Calculated properties

Formula & Case & Theory & Remark & avg. out-of-plane polar cation–anion offset (bulk) [angstrom] \\
\hline
short-circuited Al(111)/wurtzite Al0.67Sc0.33N(0001)/Al(111) capacitor & 8 cation planes thick, ordered alloy with zigzag chains of the rarer cation, fcc Al strained to fit the film, abrupt single-domain model, with 1 N added for each outermost cation at its top interface, polarized away from the top interface & r2SCAN+rVV10 & not checked against measurements & 0.50 \\